{"compound": "a single Rh adatom at a close-packed step of Al(100)", "method": "RPBE", "remark": "the same calculation in r2SCAN+rVV10 missed its lab check on metal adatoms; the adatom is metastable, as it's lower once it enters or rearranges the surface", "atomic adsorption energy at the ascending step edge, relative to the free atom (negative if bound) [eV]": -6.175}
{"compound": "O vacancy with added H near the amorphous HfO2/amorphous SiO2 interface", "system": "5.5 Å into the amorphous HfO2 from interface 1", "method": "TASK", "remark": "one site in one model; the passivant doesn't stay bonded at the defect; the same calculation in HSE06 missed its lab check", "Et − Ev (+3/+1), a-HfO2 [eV]": 2.28}